Calculations on CuYSe2 (space group No. 62) with r2SCAN + SOC yield a spin-orbit-induced spin splitting in the valence band of 0.00 meV, a valence-band spin-splitting coefficient α of 0.00 eV Å, a conduction-band spin splitting of 0.00 meV and a k-linear conduction-band spin-splitting coefficient of 0.00 eV Å.
Calculations on ThBaBr6 (space group No. 51) with r2SCAN + SOC yield a spin-orbit-induced spin splitting in the valence band of 0.00 meV, a valence-band spin-splitting coefficient α of 0.00 eV Å, a conduction-band spin splitting of 0.00 meV and a k-linear conduction-band spin-splitting coefficient of 0.00 eV Å.
Calculations on Al2GeSe (space group No. 122) with r2SCAN + SOC yield a spin-orbit-induced spin splitting in the valence band of 14 meV and a conduction-band spin splitting of 0.00 meV.
Calculations on CaNaRbCl4 (space group No. 74) with r2SCAN + SOC yield a spin-orbit-induced spin splitting in the valence band of 0.00 meV, a valence-band spin-splitting coefficient α of 0.00 eV Å, a conduction-band spin splitting of 0.00 meV and a k-linear conduction-band spin-splitting coefficient of 0.00 eV Å.
With r2SCAN + SOC, we obtain for In2ZnF4 (space group No. 11) a spin-orbit-induced spin splitting in the valence band of 0.00 meV, a valence-band spin-splitting coefficient α of 0.00 eV Å, a conduction-band spin splitting of 0.00 meV and a k-linear conduction-band spin-splitting coefficient of 0.00 eV Å.
With r2SCAN + SOC, we obtain for PtGeO4 (space group No. 10) a spin-orbit-induced spin splitting in the valence band of 0.00 meV, a valence-band spin-splitting coefficient α of 0.00 eV Å, a conduction-band spin splitting of 0.00 meV and a k-linear conduction-band spin-splitting coefficient of 0.00 eV Å.
Calculations on Sr2TlNaCl6 (space group No. 146) with r2SCAN + SOC yield a spin-orbit-induced spin splitting in the valence band of 3 meV, a conduction-band spin splitting of 38 meV and a k-linear conduction-band spin-splitting coefficient of 0.27 eV Å.
Calculations on Tl2CdSnBr6 (space group R3) with r2SCAN + SOC yield a spin-orbit-induced spin splitting in the valence band of 0.00 meV, a valence-band spin-splitting coefficient α of 0.05 eV Å, a conduction-band spin splitting of 0.00 meV and a k-linear conduction-band spin-splitting coefficient of 0.07 eV Å.
With r2SCAN + SOC, we obtain for AuBiO2 (space group No. 194) a spin-orbit-induced spin splitting in the valence band of 0.00 meV, a valence-band spin-splitting coefficient α of 0.00 eV Å, a conduction-band spin splitting of 0.00 meV and a k-linear conduction-band spin-splitting coefficient of 0.00 eV Å.
With r2SCAN + SOC, we obtain for Al2Sr5Si2N8 (space group No. 60) a spin-orbit-induced spin splitting in the valence band of 0.00 meV, a valence-band spin-splitting coefficient α of 0.00 eV Å, a conduction-band spin splitting of 0.00 meV and a k-linear conduction-band spin-splitting coefficient of 0.00 eV Å.
With r2SCAN + SOC, we obtain for CuNbP2O8 (space group No. 11) a spin-orbit-induced spin splitting in the valence band of 0.00 meV, a valence-band spin-splitting coefficient α of 0.00 eV Å, a conduction-band spin splitting of 0.00 meV and a k-linear conduction-band spin-splitting coefficient of 0.00 eV Å.
Calculations on C4H8N4 (space group No. 14) with r2SCAN + SOC yield a spin-orbit-induced spin splitting in the valence band of 0.00 meV, a valence-band spin-splitting coefficient α of 0.00 eV Å, a conduction-band spin splitting of 0.00 meV and a k-linear conduction-band spin-splitting coefficient of 0.00 eV Å.
Calculations on C16H14Br2S2 (space group P1) with r2SCAN + SOC yield a spin-orbit-induced spin splitting in the valence band of 1 meV and a conduction-band spin splitting of 0.00 meV.
With r2SCAN + SOC, we obtain for SnPb2S2Cl2 (space group No. 12) a spin-orbit-induced spin splitting in the valence band of 0.00 meV, a valence-band spin-splitting coefficient α of 0.00 eV Å, a conduction-band spin splitting of 0.00 meV and a k-linear conduction-band spin-splitting coefficient of 0.00 eV Å.
With r2SCAN + SOC, we obtain for AlMg2LiS4 (space group No. 31) a spin-orbit-induced spin splitting in the valence band of 0.00 meV, a valence-band spin-splitting coefficient α of 0.09 eV Å and a conduction-band spin splitting of 0.00 meV.
With r2SCAN + SOC, we obtain for Ti2HfO6 (space group No. 12) a spin-orbit-induced spin splitting in the valence band of 0.00 meV, a valence-band spin-splitting coefficient α of 0.00 eV Å, a conduction-band spin splitting of 0.00 meV and a k-linear conduction-band spin-splitting coefficient of 0.00 eV Å.
With r2SCAN + SOC, we obtain for Bi3CeRb3S8 (space group No. 166) a spin-orbit-induced spin splitting in the valence band of 0.00 meV, a valence-band spin-splitting coefficient α of 0.00 eV Å, a conduction-band spin splitting of 0.00 meV and a k-linear conduction-band spin-splitting coefficient of 0.00 eV Å.
With r2SCAN + SOC, we obtain for C8H14N2O5 (space group No. 9) a spin-orbit-induced spin splitting in the valence band of 0.00 meV and a conduction-band spin splitting of 0.00 meV.
With r2SCAN + SOC, we obtain for yttrium zirconate (Y2Zr2O7) (space group No. 4) a spin-orbit-induced spin splitting in the valence band of 4 meV and a conduction-band spin splitting of 5 meV.
Calculations on CaBi4O9 (space group P2/c) with r2SCAN + SOC yield a spin-orbit-induced spin splitting in the valence band of 0.00 meV, a valence-band spin-splitting coefficient α of 0.00 eV Å, a conduction-band spin splitting of 0.00 meV and a k-linear conduction-band spin-splitting coefficient of 0.00 eV Å.
With r2SCAN + SOC, we obtain for AgLi2KBr4 (space group No. 121) a spin-orbit-induced spin splitting in the valence band of 0.00 meV and a conduction-band spin splitting of 0.00 meV.
Calculations on indium tellurate (In2TeO6) (space group No. 58) with r2SCAN + SOC yield a spin-orbit-induced spin splitting in the valence band of 0.00 meV, a valence-band spin-splitting coefficient α of 0.00 eV Å, a conduction-band spin splitting of 0.00 meV and a k-linear conduction-band spin-splitting coefficient of 0.00 eV Å.
Calculations on FeAs4 (space group No. 12) with r2SCAN + SOC yield a spin-orbit-induced spin splitting in the valence band of 0.00 meV, a valence-band spin-splitting coefficient α of 0.00 eV Å, a conduction-band spin splitting of 0.00 meV and a k-linear conduction-band spin-splitting coefficient of 0.00 eV Å.
With r2SCAN + SOC, we obtain for C14H16Cl2N4O4 (space group C2/c) a spin-orbit-induced spin splitting in the valence band of 0.00 meV, a valence-band spin-splitting coefficient α of 0.00 eV Å, a conduction-band spin splitting of 0.00 meV and a k-linear conduction-band spin-splitting coefficient of 0.00 eV Å.